First-principles data

## SrMg2Ag2 in I4/mmm
PET-OMat-S (machine-learned potential) results
lowest optical phonon at the zone centre (negative if imaginary): 76.89 cm⁻¹

## C5OsSe5 in C2/c
rVV10 results
lowest optical phonon at the zone centre (negative if imaginary): 12.64 cm⁻¹

## titanium manganese sulfide (TiMnS8) in P422
MACE-MPA-0 (machine-learned potential) results
lowest optical phonon at the zone centre (negative if imaginary): 67.59 cm⁻¹

## intermetallic Ti2Au2AlTl in P-4m2
HSEsol+SOC results
lowest optical phonon at the zone centre (negative if imaginary): 84.96 cm⁻¹

## wurtzite CdTe
PET-MAD-S 1.6+D3(BJ) (machine-learned potential) results
lowest optical phonon at the zone centre (negative if imaginary): 28.85 cm⁻¹

## ordered Si0.5Ge0.25Sn0.25 in Pmm2, +1.5% biaxial strain in the (001) plane
GFN1-xTB (tight binding) results
lowest optical phonon at the zone centre (negative if imaginary): 60.83 cm⁻¹

## Zr4Cu3 in I4/mmm
EAM (force field) results
lowest optical phonon at the zone centre (negative if imaginary): 73.13 cm⁻¹

## zinc lutetium aluminum selenide (ZnLuAlSe4) in I-4
r2SCAN results
lowest optical phonon at the zone centre (negative if imaginary): 62.05 cm⁻¹